CsBr2Cl in Pmn21 / r²SCAN+rVV10 / V/N: 36 Å3/atom